First-principles data

Within HSE06, a neutral vacant S site (site 2 of 2) in trigonal TiMo3S2Se6 in P3m1, No. 156 (48-atom cell) is found to have a density of states within about 0.4 eV of the Fermi level of 0.081 states/eV per atom.
Within r²SCAN, the (110) tetragonal BeZnTe2 surface in I-42d, No. 122 (8.3 Å film) is found to have an ionization energy of 5.54 eV.
CaMgF4 in I41md was studied in HSE06, where its bulk modulus equals 78 GPa.
the (110) monoclinic cobalt ditelluride surface in C2/m, No. 12 (10.0 Å film) was studied in LDA, where its density of states within about 0.2 eV of the Fermi level equals 0.685 states/eV per atom.
The (100) surface of PdAu2In in I-4m2 (6.2 Å film) was studied in HSE06 (remark: doubtful: it includes the strain energy of another functional's geometry), where its surface energy equals 1.04 J/m².
Bi substituting for Si in trigonal tantalum disilicide in P3212, No. 153 (1 in 18) was studied in MACE-MPA-0 (machine-learned potential), where its substitution energy equals 3.45 eV.
Within EAM (force field), the (110) surface of Fe4Co3PtNi2 in P4mm (6.0 Å film) is found to have a surface energy of 1.91 J/m².
O substituting for N in cubic La6In2N in Fm-3m, No. 225 (1 in 4) was studied in r2SCAN+SOC, where its density of states within about 0.4 eV of the Fermi level equals 0.941 states/eV per atom.
Within v2-sregTM, the (10-10) hexagonal Y3IrAu2In3 surface in P-62m, No. 189 (19.8 Å film) is found to have a work function of 3.54 eV.
Within rVV10, rhombohedral Ag2RuBr6 in R-3, No. 148 is found to have a bulk modulus of 27 GPa.
A neutral vacant Cl site in a sheet of aluminum oxide chloride (24-atom cell) was studied in r²SCAN (remark: doubtful), where its electron affinity equals 4.22 eV.
Y substituting for Th in C15 ThOs2 (12.5% Y) was studied in vdW-DF2, where its density of states within about 0.4 eV of the Fermi level equals 1.093 states/eV per atom.
Within PBEsol, the (001) surface of U2RhC2 in I4/mmm (18.5 Å film) is found to have a density of states within about 0.2 eV of the Fermi level of 1.643 states/eV per atom, a spin polarisation near the Fermi level of 57.07 % and a largest spin moment on one atom of 0.996 μB.
Within HISS+SOC, triclinic La3AuS6 in P-1, No. 2 is found to have a theoretical smallest direct gap of 2.259 eV.
The (10-10) surface of ZrCu2Ga in P63/mmc (3.6 Å film) was studied in PBEsol, where its density of states within about 0.2 eV of the Fermi level equals 0.930 states/eV per atom.
W substituting for Nb in tetragonal Nb2Ni9Cu in P4/mmm, No. 123 (1 in 8) was studied in mBEEF, where its density of states within about 0.4 eV of the Fermi level equals 0.644 states/eV per atom.
the (100) monoclinic PtPd6Au2 surface in C2/m, No. 12 (4.2 Å film) was studied in HSE06, where its density of states within about 0.2 eV of the Fermi level equals 1.047 states/eV per atom.
Cu substituting for Ir in tetragonal IrIn6 in P4/mmm, No. 123 (1 in 4) was studied in r²SCAN (remark: doubtful), where its substitution energy equals 0.74 eV.
Within PBEsol, monoclinic Cs3Ag2I in C2/c, No. 15 is found to have a volume of 53.3 Å³ per atom.
Within SevenNet-0 (machine-learned potential), the (100) tetragonal Nb2Ni surface in I4/mcm, No. 140 (12.3 Å film) is found to have a surface energy of 2.27 J/m².
monoclinic Ti2ZrMoSe8 in C2/m, No. 12 was studied in vdW-DF-C09, where its density of states within about 0.4 eV of the Fermi level equals 0.516 states/eV per atom, its spin polarisation near the Fermi level equals 10.56 % and its largest spin moment on one atom equals 0.866 μB.
Within r²SCAN, a neutral Y vacancy (site 1 of 2) in LaY4Se5 in R-3m (30-atom cell) is found to have a mean outward shift of the defect site's first shell of neighbours of -0.008 Å and a largest shift of a host atom of 0.049 Å.
Within PBEsol, rhombohedral CoAlF6 in R-3, No. 148 is found to have an elastic constant C13 of 26.90 GPa, an elastic constant C33 of 129.7 GPa, an elastic constant C44 of 61.16 GPa, a largest spin moment on one atom of 3.105 μB, a Poisson's ratio (Hill average) of 0.028 and a longitudinal speed of sound in a polycrystal of 5.104 km/s.
Re substituting for Mn in tetragonal MnAu5Al in P4/mmm, No. 123 (1 in 4) was studied in BEEF-vdW (remark: doubtful), where its net spin moment of the cell equals 2.405 μB.
Within HSE06+D3, a sheet of ScI3 in R-3 (4 layers) is found to have a theoretical band gap of 3.25 eV.
Within HSE06, the (101) surface of AuGaSe2 in P42/m (13.2 Å film) is found to have a theoretical smallest direct gap of 3.036 eV.
Hf substituting for Ti in monoclinic TiBi4 in C2/c, No. 15 (1 in 6) was studied in HSE12s, where its density of states within about 0.4 eV of the Fermi level equals 0.535 states/eV per atom.
rhombohedral Pd5Ni in R32, No. 155 was studied in PBEsol, where its density of states within about 0.2 eV of the Fermi level equals 1.854 states/eV per atom, its spin polarisation near the Fermi level equals -59.61 %, its shear modulus (Hill average) equals 55.60 GPa, its Young's modulus (Hill average) equals 152.8 GPa, its elastic constant C11 equals 295.8 GPa and its elastic constant C12 equals 166.9 GPa.
A neutral Pd vacancy (site 2 of 2) in Pd3AuTe8 in C2/m (36-atom cell, from the pure elements) was studied in vdW-DF2 (remark: doubtful: it includes the strain energy of another functional's geometry), where its formation energy equals 1.13 eV.
the (010) monoclinic SrInClBr2 surface in P21/m, No. 11 (11.8 Å film) was studied in HSE06, where its surface energy equals 0.17 J/m².
Within HSE06, the (100) surface of RbHS in Cmcm (7.3 Å film) is found to have a theoretical band gap of 3.83 eV.
monoclinic BaAl4O7 in C2/c, No. 15 was studied in LDA+U, where its theoretical widest gap near the Fermi level equals 3.574 eV and its theoretical gap between filled and empty levels equals 3.574 eV.